Simulation summary

Crystal, Case, Theory, Central atom–ligand distance d(Au–I) [angstrom], Angle I-Au-I [°]
gaseous AuI2⁻, "singlet, anion of: gold diiodide", ωB97X-D3(BJ), 2.559, 180